Within r2SCAN+rVV10, orthorhombic LiYPaSe₄ (space group Imma, #74) is found to have an electric field gradient (EFG) V_zz at lithium nuclei of -0.031 ×10²¹ V/m², a η_Q(Li) of 0.60, a Li quadrupolar coupling constant C_Q (absolute value) of 0.030 MHz, a highest nuclear quadrupole resonance frequency of lithium of 0.016 MHz, an electric field gradient (EFG) V_zz at yttrium nuclei of 1.22 ×10²¹ V/m² and a η_Q(Y) of 0.01.

orthorhombic Ho₂Se₃ (space group Fddd, #70) was studied in r2SCAN+rVV10 (remark: 4f levels left out), where its formation energy relative to the convex hull equals 0.0 meV atom⁻¹ and its mass density equals 6.76 g/cc.

Within hybrid DFT (HSE06), NaO2 (space group Pnnm) is found to have a calculated electronic band gap of 2.64 eV.

Within DFT (r2SCAN), orthorhombic Ag₂Cr₃TaS₈ (space group P222₁, #17) is found to have a DOS(E_F) of 0.12 per eV per atom.

Within hybrid DFT (HSE06), monoclinic HfV₂F₈ (space group C2/m, #12) is found to have a maximum magnitude of the atomic-sphere moment μ(V) of 2.27 μB.

Within DFT (r2SCAN), orthorhombic RbPdF₅ (space group Imma, #74) is found to have a mass density of 3.94 g/cc.

orthorhombic NaY₂Se₃ (space group Immm, #71) was studied in DFT (r2SCAN), where its shortest Y–Se bond length equals 2.87 Å and its shortest Na–Se bond length equals 2.89 Å.

Within r2SCAN+rVV10 shifted to the HSE06 gap, BaPb2O2Te (space group P21/m) is found to have a real part of the refractive index for E ∥ b at 589 nm of 2.79, an index of refraction at 589 nm approximately perpendicular to the bc-plane of 3.01 and a n (λ = 589 nm, E at 3° to c) of 3.32.

Within DFT (r2SCAN), AgF2 (space group I4/mcm) is found to have a heat of formation of -1.31 eV atom⁻¹. Measurements on AgF2 (Pbca) find a formation enthalpy of -354 kJ/mol (298.15 K).

monoclinic CaCo₃(P₂O₇)₂ (space group P2₁/c, #14) was studied in r2SCAN+U, where its bulk modulus equals 102 GPa.

Within DFT (r2SCAN), tetragonal HfZr₃Sb₂ (space group P4̄m2, #115) is found to have a mean Hf Bader volume of 18.9 Å3, a mean Zr Bader volume of 17.9 Å3 and a mean Sb Bader volume of 31.2 Å3.

tetragonal MoFe₂Ni (space group I4̄m2, #119) was studied in DFT (r2SCAN), where its C_abs/V of a small sphere in water (400–700 nm) equals 7.1 μm²/μm³ and its C_abs/V of a small sphere in water (700–1350 nm) equals 3.4 μm²/μm³.

monoclinic Bi₂GeO₅ (space group Cm, #8) was studied in hybrid DFT (HSE06), where its calculated E_g^dir equals 3.53 eV, its calculated band gap in the presence of spin-orbit coupling equals 2.68 eV and its calculated minimum vertical band gap in the presence of SOC equals 3.04 eV. When Bi2GeO5 (orthorhombic, Cmc21) is measured, the optical gap is 3.35 eV (powder, nanostructure, from absorption edge near 370 nm, nanosheet microflowers, UV-vis diffuse reflectance).

Within r2SCAN+rVV10, AgAuSn2Se4 (space group Fmm2) is found to have an interband ε_2 at 3 eV of 7.3 and an interband ε_2 at 5 eV of 8.0.

hexagonal La(OH)₃ (space group P6₃/m, #176) was studied in r2SCAN shifted to the HSE06 gap, where its static refractive index n(0) equals 1.74, its ε_∞ equals 3.03, its refractive index at a wavelength of 589 nm equals 1.76, its birefringence Δn at long wavelengths equals 0.022, its birefringence value (Δn) at λ = 589 nm equals 0.026 and its ν_d equals 52. When it is measured, the refractive index is 1.76 (at 589 nm).

Within r2SCAN+rVV10, triclinic C₁₃H₉N₃O₆S₄ (space group P1̄, #2) is found to have a mean C Bader volume of 9.9 Å3, a mean H Bader volume of 5.7 Å3, a mean O Bader volume of 16.0 Å3, a mean N Bader volume of 6.9 Å3 and a mean S Bader volume of 24.5 Å3.

Ca3(SeO3)2Cl2 (space group C2) was studied in DFT (r2SCAN), where its hole effective mass along the c axis equals 1.6 m0 and its hole mass along the b-axis equals 16 m0.

Within DFT (r2SCAN), monoclinic TaW₂Mo₈ (space group C2/m, #12) is found to have an intraband plasma frequency of 6.63 eV, an rms electron group velocity at E_F of 7.77 ×10⁵ m/s, a figure of merit ρ_0λ of 9.18 ×10⁻¹⁶ Ω m², a smallest principal plasma frequency of 6.29 eV, a ħω_p (max) of 6.98 eV and a ρ × λ (best axis) of 8.65 ×10⁻¹⁶ Ω m².

Within DFT (r2SCAN), trigonal BaCrOsO₆ (space group P312, #149) is found to have a mean Ba Bader volume of 25.4 Å3, a mean Cr Bader volume of 7.2 Å3, a mean Os Bader volume of 10.0 Å3 and a mean O Bader volume of 14.6 Å3.

Ti2CoB2 (space group Cmmm) was studied in DFT (r2SCAN), where its shortest B–B distance equals 1.77 Å, its shortest Co–B bond length equals 2.26 Å and its shortest Ti–B bond length equals 2.33 Å.

Within DFT (r2SCAN), rhombohedral PtAg₆Au₁₂ (space group R3̄, #148) is found to have a 5d orbital population per Pt atom (occupied states) of 9.3, an E_F-referenced center of mass of the occupied Pt 5d partial DOS of -2.34 eV, a 4d orbital population per Ag atom (occupied states) of 9.9, an E_F-referenced center of mass of the occupied Ag 4d partial DOS of -4.60 eV, a 5d orbital population per Au atom (occupied states) of 9.8 and an E_F-referenced center of mass of the occupied Au 5d partial DOS of -4.30 eV.

monoclinic C₁₅H₁₂BrNO (space group P2₁, #4) was studied in r2SCAN with spin–orbit coupling, where its hole-band spin splitting equals 0.00 meV and its conduction band spin-splitting energy equals 0.00 meV.

Within DFT (r2SCAN), TaNb15 (space group Cmmm) is found to have a cell volume per atom of 18.0 Å³/atom.

Within DFT (r2SCAN), rhombohedral NaAg₂IrCl₆ (space group R3̄, #148) is found to have an avg. Bader charge (Na) of 0.89 e, an avg. Bader charge (Ag) of 0.60 e, an avg. Bader charge (Ir) of 1.08 e and an avg. Bader charge (Cl) of -0.53 e.

tetragonal Fe₆RhIr (space group P4/mmm, #123) was studied in DFT (r2SCAN), where its interband ε_2 at 0.5 eV equals 56, its interband ε_2 at 0.75 eV equals 48, its interband ε_2 at 1 eV equals 31, its interband ε_2 at 1.25 eV equals 29, its interband ε_2 at 1.5 eV equals 25 and its interband ε_2 at 2 eV equals 25.

monoclinic Zn₄MnTe₅ (space group Cm, #8) was studied in r2SCAN+rVV10, where its total magnetic moment per atom equals 0.00 μ_B/atom.

monoclinic NaLi₂Sc₃S₆ (space group C2/m, #12) was studied in hybrid DFT (HSE06), where its calculated electronic band gap equals 2.61 eV.

orthorhombic Ba₂HfS₄ (space group Pnma, #62) was studied in r2SCAN+rVV10, where its conduction-band density-of-states effective mass equals 0.55 m0, its effective density of states for electrons at T = 300 K equals 1e+19 cm^-3, its splitting between the lowest and second-lowest conduction bands equals 0.40 eV, its hole effective mass m_h* equals 1.3 m0, its m_dh* equals 2.0 m0 and its effective valence band density of states (300 K) equals 6.8e+19 cm^-3.

Ho3ReB7 (space group Cmcm) was studied in DFT (r2SCAN), where its mean Ho Bader volume equals 14.3 Å3, its mean Re Bader volume equals 14.6 Å3 and its mean B Bader volume equals 10.1 Å3.

tetragonal Ir₅Ga₄Al (space group P4/mmm, #123) was studied in DFT (r2SCAN), where its optical reflectivity R at 450 nm equals 43 %, its optical reflectivity R at 550 nm equals 47 %, its optical reflectivity R at 633 nm equals 49 % and its optical reflectivity R at 650 nm equals 50 %.

hexagonal HfAu₂Zn₃ (space group P6/mmm, #191) was studied in DFT (r2SCAN), where its Zn quadrupolar coupling constant C_Q (absolute value) equals 9.24 MHz and its highest nuclear quadrupole resonance frequency of zinc equals 2.65 MHz.

Within DFT (r2SCAN), HfCoCuAl (space group P-3m1) is found to have a shear modulus of 78.3 GPa, a Young's modulus of elasticity of 198 GPa, a Poisson's ratio (μ) of 0.27, a mass density of 9.28 g/cc, a B of 141 GPa and a universal elastic anisotropy (A_U) of 0.01.